Task: estimate the r2SCAN+rVV10 result for an isolated sheet of InGaSSe in P-3m1 (2-layer-thick film).
Answer: ionization potential (IP) 6.16 eV

Task: estimate the DFT (LDA) result for a (001)-oriented surface of galena (lead sulfide) (film thickness 5.9 Å).
Answer: ionization potential (IP) 4.56 eV
As measured, PbS (Fm-3m) has an ionisation energy of 5 eV (photoemission threshold).

Q: What does DFT (PBE) give for a (100) thin film of hafnium oxide (~10 Å thick, outermost O replaced by S)?
A: The ionization potential (IP) is 6.55 eV.

Q: What does DFT (r2SCAN) give for the (100) surface of SnSiGe2 in Pmn21 (10.3 Å film, hydrogen-capped)?
A: The ionization potential (IP) is 4.61 eV.

Q: What does HSE06@PBE give for a (0001)-oriented surface of yttrium oxide in R-3c (film thickness 7.6 Å)?
A: The ionization potential (IP) is 5.22 eV.

Q: What does DFT (PBE) give for a (110)-oriented surface of chalcopyrite copper indium telluride (film thickness 4.5 Å)?
A: The ionization potential (IP) is 4.81 eV.

Task: estimate the HSE06@PBE result for the (110) surface of CdZnTe2 in I-42d (8.9 Å film).
Answer: ionization potential (IP) 5.67 eV

Task: estimate the DFT (PBE) result for a (001)-oriented surface of ordered Ge0.5Si0.5O2 in P2_1/c (film thickness 9.4 Å).
Answer: ionization potential (IP) 7.12 eV

Task: estimate the hybrid DFT (HSE06) result for a (110)-oriented surface of chromium tantalate in I4_1md (film thickness 9.3 Å).
Answer: ionization potential (IP) 8.09 eV

Task: estimate the optB88-vdW result for an isolated sheet of ordered Hf0.75Zr0.25Se2 in C2/m (2-layer-thick film).
Answer: ionization potential (IP) 5.90 eV

Task: estimate the DFT (PBEsol) result for a (11-20)-oriented surface of ordered CdS0.5Se0.5 in R3m (film thickness 6.3 Å).
Answer: ionization potential (IP) 5.75 eV

Task: estimate the HSE06@PBE result for the (100) surface of InGaP2 in Pmn21 (4.0 Å film).
Answer: ionization potential (IP) 5.93 eV

Task: estimate the DFT (PBEsol) result for a (100) film of Ga2Al3As5 (about 8 Å thick ({110} on the underlying cubic axes), with P for the outermost As).
Answer: ionization potential (IP) 5.42 eV

Q: What does DFT (PBEsol) give for a sheet of InSbSe3 (remark: doubtful)?
A: The ionization potential (IP) is 5.79 eV.

Q: What does DFT (PBE) give for a (100)-oriented surface of Rb4PCl in Pmn2_1 (film thickness 5.3 Å)?
A: The ionization potential (IP) is 0.39 eV.

Task: estimate the DFT (LDA) result for the (0001) surface of β-Si3N4 in P63/m (5.8 Å film).
Answer: ionization potential (IP) 6.47 eV

Task: estimate the rev-vdW-DF2 result for an isolated sheet of boron nitride in P-6m2 (2-layer-thick film) (remark: doubtful).
Answer: ionization potential (IP) 6.04 eV

Task: estimate the WC result for the (111) surface of cubic Ag2O in Pn-3m (8.1 Å film).
Answer: ionization potential (IP) 5.14 eV

Q: What does hybrid DFT (HSE06) give for a (11-20)-oriented surface of wurtzite indium antimonide (film thickness 9.2 Å)?
A: The ionization potential (IP) is 5.14 eV.
In the lab, InSb (F-43m) shows an ionisation energy of 4.77 eV (photothreshold).

Q: What does r2SCAN+D3(BJ) give for a (0001)-oriented surface of hexagonal lanthanum chloride (film thickness 6.6 Å)?
A: The ionization potential (IP) is 7.26 eV.

Q: What does DFT (r2SCAN) give for a (100)-oriented surface of ordered Hg0.2Mg0.8Te in I-4 (film thickness 20.4 Å)?
A: The ionization potential (IP) is 5.79 eV.

Q: What does HSE06@PBE give for a (010)-oriented surface of TlTaS3 in Pnma (film thickness 3.5 Å)?
A: The ionization potential (IP) is 6.91 eV.

Task: estimate the DFT (r2SCAN) result for the (0001) surface of SnO2 in P3221 (10.4 Å film).
Answer: ionization potential (IP) 7.67 eV
As measured, SnO2 (P42/mnm) has an ionisation energy of 8.6 eV.

Q: What does DFT (PBEsol) give for a (100)-oriented surface of ordered In0.5Ga0.5N in Pmn2_1 (film thickness 8.5 Å)?
A: The ionization potential (IP) is 5.52 eV.